crystal & system & functional & remark & result \\
\hline
PbTl₂GeTe₂ & sheet, parallel-stacked bilayer, Te on top of Tl & PBE+D3(BJ) & - & DOS near E_F (about ±0.2 eV) 0.110 states/eV per atom; interlayer binding energy E_b of the two sheets 0.364 J m⁻² \\
B₂CTe & sheet, two monolayers stacked with a 180° twist, boron above boron & GGA-PBEsol & - & DOS near E_F (about ±0.2 eV) 0.203 states/eV per atom \\
PbGeSe2Te & sheet, two layers, parallel, Se over Pb & rVV10 & - & DOS near E_F (about ±0.2 eV) 0.684 states/eV per atom; interlayer binding energy E_b of the two sheets 0.559 J m⁻² \\
NbS₂ & sheet, bilayer, 180° twist, S above a hollow site & rev-vdW-DF2 & - & DOS near E_F (about ±0.2 eV) 0.884 states/eV per atom; interlayer binding energy E_b of the two sheets 0.432 J m⁻² \\
TaS2 & sheet, two layers, parallel, S over Ta & r2SCAN+rVV10 & - & DOS near E_F (about ±0.2 eV) 0.503 states/eV per atom \\
TaSe₂ & sheet, bilayer, 180° twist, Se above a hollow site & GGA-PBEsol & - & DOS near E_F (about ±0.2 eV) 0.769 states/eV per atom \\
HfSTe & sheet, bilayer, 0° twist, S at the hollow site & DFT-LDA & - & DOS near E_F (about ±0.2 eV) 0.370 states/eV per atom \\
CoTe₂ & sheet & PW91 & - & DOS near E_F (about ±0.2 eV) 0.613 states/eV per atom \\
SiTe2 & sheet, two layers, parallel, Te over a deeper Te & GGA-PBEsol & - & DOS near E_F (about ±0.2 eV) 0.473 states/eV per atom \\
ordered Zr₀.₅Ti₀.₅Br & sheet, bilayer, 0° twist, Br at the hollow site & LDA (VWN) & - & DOS near E_F (about ±0.2 eV) 0.606 states/eV per atom \\
CrSe₂ & sheet & DFT-LDA & - & DOS near E_F (about ±0.2 eV) 0.884 states/eV per atom; spin polarisation of the electronic states near the Fermi level 87.79 %; max. atomic spin moment m_s 2.287 Bohr magnetons \\
SnTe₂ & sheet & DFT-LDA & doubtful & DOS near E_F (about ±0.2 eV) 0.517 states/eV per atom \\